First-principles data

single Co adatom on the Co/Cu(111) surface alloy with 25% Co in the top layer by transition-state theory on r²SCAN+rVV10 with PBEsol's prefactor (remark: not checked against measurements; the added element's arrangement is assumed; the prefactor is assumed, and may be tenfold off) -> exchange frequency per pathway with a surface atom at 25 °C 1.6e-13 s⁻¹, exchange frequency per pathway with a surface atom at 100 °C 1.7e-08 s⁻¹, exchange frequency per pathway with a surface atom at 250 °C 0.010 s⁻¹, exchange frequency per pathway with a surface atom at 400 °C 16 s⁻¹